Simulation summary

8H-ZnS (No. 186); the RPA on formation and cohesion (on r2SCAN's orbitals); cohesive energy E_coh from ACFDT-RPA 2.95 eV per atom; compound formation energy from RPA total energies -1.03 eV per atom [experiment: ZnS (phase not stated): formation enthalpy -48.5 kcal/mol, or -1.05 eV/atom (298 K); ZnS (β, F-43m): cohesive energy 3.17 eV per atom (298 K)]